Calculated properties

- zinc-blende AlAs, Bi_As defect, chemical potentials referenced to the elemental phases: r2SCAN with HSE06 band edges (remark: not checked against measurements) energy of defect formation with the Fermi level at the gap centre 1.79 eV, favored charge state for the Fermi level at the gap center 0.00 e
- amorphous SiO₂ surface bearing 4.1 OH groups per nm², reaction [C4H9O3P]H* + Hf(NMe2)4 → [C4H9O3P]Hf(NMe2)3* + HNMe2 (Hf(NMe2)4 = tetrakis(dimethylamido)hafnium) at a full inhibitor layer of butylphosphonic acid (bound by BuPO3H2 + OH* → PC4H10O3* + H2O; 3.4 per nm²), in-plane cell area 1.45 nm², pressure of the gas 10 Pa: transition-state theory on HSE06-D3(BJ)//r2SCAN+rVV10 (remark: not checked against measurements; a chelated product may be lower; from a constrained structure, not a true saddle; one patch of a glass that a learned potential made; the slab has a lower form; the top may be a constrained point on the way into the layer; with estimated vibrations) lg(r_net / s⁻¹) per site, competing pathways excluded, T = 150 °C -1.8, lg(r_net / s⁻¹) per site, competing pathways excluded, T = 250 °C -2.4, lg(r_net / s⁻¹) per site, competing pathways excluded, T = 350 °C -2.8
- gas-phase reaction Al(N(CH3)2)Br2 → AlHBr2 + CH3NCH2: CCSD(T)//PBE0-D3(BJ) (remark: the same calculation in ωB97M-V missed its lab check on main-group barriers; the saddle lies below the separated products) ΔH‡ at 298 K for one step 167.1 kJ mol⁻¹
- beta-Si₃N₄ [P6₃/m], Oᵢ defect, charge -1, spin 1/2, about Cs symmetry, nucleus: N with 3 Si at 1.70 to 1.77 Å, 2.52 Å from the atom with the most spin, mean of 2 alike: PBEsol on HSE06 geometries (remark: this charge is never the stable one) a_iso(¹⁴N) -1.37 MHz, b(¹⁴N) in A∥ = a + 2b 0.32 MHz, CQ(¹⁴N) -2.40 MHz, N↑ − N↓ in the atom's Voronoi cell 0.000 electrons